Computed values

Compound & Symmetry & System & Functional & Remark & Result \\
\hline
V2ZrN & P4/nmm & - & HSE & - & DOS near EF (about ±0.2 eV) 0.680 states/eV per atom \\
AlNi2Mg & Fm-3m & - & HSE & - & DOS near EF (about ±0.2 eV) 0.402 states/eV per atom; average Fermi velocity 8.376 10⁵ m/s \\
Ga2TiZn & P4/mmm & - & HSE & - & DOS near EF (about ±0.2 eV) 0.212 states/eV per atom; average Fermi velocity 8.925 10⁵ m/s \\
W2Nb3TaC3 & P3m1 & - & rVV10 & - & DOS near EF (about ±0.2 eV) 0.387 states/eV per atom \\
TiWTa2C2 & Pm & - & GGA-PBEsol & - & DOS near EF (about ±0.2 eV) 0.300 states/eV per atom; direction-averaged ωp 2.545 eV; directionally averaged resistivity–mean free path product 27.71 10⁻¹⁶ Ω m² \\
MoNbW8 & P-1 & - & HSE12s+SOC & doubtful & DOS near EF (about ±0.2 eV) 0.309 states/eV per atom \\
Zr2Zn2GaSn & P-6m2 & on the lattice of Zr2Zn2GaAl & r²SCAN & - & DOS near EF (about ±0.2 eV) 0.263 states/eV per atom; direction-averaged ωp 4.096 eV; in-plane Drude plasma frequency 2.321 eV; ωp ∥ c 6.290 eV; directionally averaged resistivity–mean free path product 19.51 10⁻¹⁶ Ω m²; (ρλ)_ab 50.87 10⁻¹⁶ Ω m² \\
Pt8Zr & I4/mmm & in the unit cell of WPt8 & DFT-LDA & - & DOS near EF (about ±0.2 eV) 0.898 states/eV per atom \\